Calculated properties

Q: What does RPBE//rev-vdW-DF2 give for the reaction Ir(CH2CHCHCH2)(Cp)* + O* → Ir(CH2CHCHCH2)* + cyclo[CH(O)CHCHCHCH]* on Ir(100) (remark: the path may rise further; only an estimate, as no saddle converged)?
A: The activation energy relative to the separately adsorbed reactants is 0.36 eV.